DFT results

Calculations on UPd2Al3 (P6/mmm) with DFT (r2SCAN) (remark: not the ground state) yield a mean atomic volume of 18 A^3/atom.
Calculations on HfMo₅ (Cmmm) with OFR2 yield a density of electronic states g(E) within roughly 0.2 eV on either side of the Fermi level of 0.475 states/eV per atom.
With hybrid DFT (HSE06), we obtain for Ti₅Al₃ (Cmmm) a mean atomic volume of 16 A^3/atom.
Calculations on Zr₆FeNi (I4/mmm) with MACE-MPA-0 (machine-learned potential) yield a heat of formation of -0.1 eV atom⁻¹.
Calculations on CsVSe₂ (C2/c) (opposite spins on successive (010) layers) with DFT (LDA) yield a density of electronic states g(E) within roughly 0.4 eV on either side of the Fermi level of 0.594 states/eV per atom and a highest spin moment of any atom of 0.528 μ_B.
Calculations on infinite-layer SrCuO₂ (at 4 GPa) with hybrid DFT (HSE06) yield a density of electronic states g(E) within roughly 0.2 eV on either side of the Fermi level of 0.138 states/eV per atom.
With DFT (r2SCAN), we obtain for InAl₅P₃Sb₃ (P3m1) (remark: doubtful: the gap is so narrow that the bands may be crossed or inverted) a calculated VBM–CBM gap of 0.1 eV.
With TASK, we obtain for C₄H₆ (C2/m) (remark: doubtful) a directionally averaged hole effective mass (harmonic mean) of 1.398 m_0.
With OFR2, we obtain for C₆H₉N₃S₂ (P2₁) (under biaxial strain of -1.5% in the (001) plane) a calculated VBM–CBM gap of 1.8 eV.
Calculations on Cs₂HI (P4/mbm) ((001) plane strained biaxially by +1%, remaining dimensions unchanged) with DFT-PBEsol yield a calculated smallest direct gap of 2.905 eV.
With PET-OMAD-S+D3(BJ) (machine-learned potential), we obtain for GaAlS2 (P-6m2) a B0 of 42 GPa.
Calculations on HNiS₂ (Pmn2₁) with vdW-DF-cx (remark: doubtful: it includes the strain energy of another functional's geometry) yield a heat of formation of -0.4 eV atom⁻¹.
Calculations on Ga₂AlAs₂P (P3m1) with PET-OMAD-S (machine-learned potential) (remark: without LO-TO splitting) yield a maximum zone-center phonon frequency (no LO-TO splitting) of 409 cm⁻¹.
With DFT-PBEsol, we obtain for Be₂Ge₂P₃Sb (C2) (remark: doubtful: the gap is so narrow that the bands may be inverted) a directionally averaged hole effective mass (harmonic mean) of 0.195 m_0.
Calculations on NpCuNO (P4/nmm) with rMS-RPBEl yield a density of electronic states g(E) within roughly 0.2 eV on either side of the Fermi level of 1.486 states/eV per atom, a spin polarization around the Fermi energy of 99.98 % and a highest spin moment of any atom of 3.217 μ_B.
With r²SCAN+D3(BJ), we obtain for ZrVS₂Se₂ (P-6m2) an elastic modulus C13 of 17.82 GPa, an elastic modulus C33 of 46.28 GPa, an elastic modulus C44 of 5.68 GPa, a highest spin moment of any atom of 1.255 μ_B and a ν_VRH of 0.315.